crystal  symmetry  functional  result
TaTlS3  Pnma, #62  r2SCAN meta-GGA  largest principal effective mass of holes 1.33 m_e; vertical energy spacing from the valence band edge to the next band below 0.23 eV; smallest splitting between the lowest and next conduction bands near the conduction band minimum 0.00 eV; minimum splitting between the top two valence bands near the VBM 0.06 eV; energy separation between the CBM and the opposite-spin conduction band edge 0.00 eV; absolute VBM offset between spin channels 0.00 eV
In2Tl2SeS3  P-3m1, #164  r2SCAN+rVV10  largest principal effective mass of holes 2.09 m_e; vertical energy spacing from the valence band edge to the next band below 0.59 eV; smallest splitting between the lowest and next conduction bands near the conduction band minimum 0.00 eV; minimum splitting between the top two valence bands near the VBM 0.30 eV; limited electron density-of-states effective mass 0.86 m_e